Calculated properties

crystal & system & method & remark & triple donor level (3+/2+) above E$_v$ [eV] & double donor level (2+/+) above E$_v$ [eV] & donor level (+/0) above E$_v$ [eV] & acceptor level (0/−) above E$_v$ [eV] \\
\hline
GaO glass (atomic ratio Ga:O = 40:60) & gallium-site molybdenum, averaged over sites & DFT-r2SCAN & the same calculation in HSE06 failed its lab check; a learned potential made the glass & 1.18 & 1.91 & 2.69 & 3.62 \\